Computed values

A Cl atom (bonded to Mo, and to Ga of the surface; one of 2 alike) of intact adsorbed MoO2Cl2 on clean β-Ga2O3(010) surface (coverage 0.73 per nm²) was studied in r2SCAN+rVV10 (remark: the surface is metastable, as it has a lower form; at best metastable, as a reacted form is lower), where its bonded Cl–Mo distance equals 2.56 angstrom, its distance from adsorbate Cl to the bonded surface Ga atom equals 2.29 angstrom and its z − z(top heavy atom of the adsorbate-free surface) equals 1.9 angstrom.
Within r2SCAN+rVV10, a Cl atom (in Cl2MoO2; bonded to Mo; one of 2 alike) of reacted MoO2Cl2 (turned into Cl2FMoO2 (with F from the slab, on F and Ti)) on fluorine-terminated anatase TiO2(101) (5.2 terminal F/nm², 5.2 bridging F/nm²) (coverage 0.86 per nm²) (remark: other products may be lower) is found to have a bonded Cl–Mo distance of 2.26 angstrom and a z − z(top heavy atom of the adsorbate-free surface) of 1.2 angstrom.